DFT results

Compound; System; Method; Force pulling the Mg back (at 46.64 fs) [eV/Å]; Force pulling the Mg back (at 56.58 fs) [eV/Å]
initially bare MgO(100) surface with O replaced by 2 F (2.8 per nm²); recoil ejection of Mg from the surface, single trajectory, topmost Mg bonded to 4 F atoms of the slab and given 16.22 eV of kinetic energy along the outward normal, 1.41 nm² supercell, T = 0 K; r2SCAN molecular dynamics; 1.63; 1.24